Calculated properties

compound; system; theory; remark; mean static electronic polarizability [Å³]
gaseous W(CO)5(SMe2); name: pentacarbonyl(dimethyl sulfide)tungsten; ωB97M-V without VV10//ωB97X-D3(BJ); not checked against measurements; 26.2
gaseous LaH(NEtMe)2; name: bis(ethylmethylamido)hydridolanthanum; ωB97M-V without VV10//ωB97X-D3(BJ); not checked against measurements; 22.7
gaseous Ti(NEt2)4; name: tetrakis(diethylamido)titanium; ωB97M-V without VV10//ωB97X-D3(BJ); not checked against measurements; 41.0